| Compound | Space group | System | Method | Remark | Result |
|---|---|---|---|---|---|
| Ga4Al4P7As | P3m1, #156 | neutral V(P) center (site 3 of 7), 48-atom simulation cell | DFT (PBEsol) | doubtful | total magnetization of the cell 0.249 μB; largest local magnetic moment (spin contribution) 0.028 μB |
| MgMnSeTe | Pm, #6 | - | DFT (PBEsol) | - | lattice parameter along the a axis 6.863 Å; b 3.947 Å; c 6.873 Å |
| rutile MnF2 | P42/mnm, #136 | Ni(Mn) center, 1 out of 8 | DFT (r2SCAN) | - | lattice parameter along the a axis 4.841 Å; c 3.263 Å; average bond length at the dopant site (6 nearest neighbors) 2.025 Å; change in average atomic volume -2.117 % |
| Li9Bi2Sb | Immm, #71 | (001)-oriented surface, thickness t = 21.0 Å | BLYP | - | IP 3.67 eV |
| hcp Ir | - | (10-10)-oriented surface, thickness t = 9.4 Å | DFT (PBEsol) | - | surface energy σ 2.63 J/m^2 |
| Sn3Ge5 | P3m1, #156 | neutral V(Sn) center (site 3 of 3), 32-atom simulation cell, Sn-rich chemical potentials | DFT (r2SCAN) | doubtful: it includes the strain energy of another functional's geometry | defect formation energy 2.63 eV |
| Al2CS | P3m1, #156 | - | DFT (r2SCAN) | doubtful | orientationally averaged effective hole mass (harmonic average) 0.536 m₀ |
| CdHgSe2 | P3m1, #156 | (11-20)-oriented surface, thickness t = 8.8 Å | PET-OMat-S (machine-learned potential) | - | surface energy σ 0.16 J/m^2 |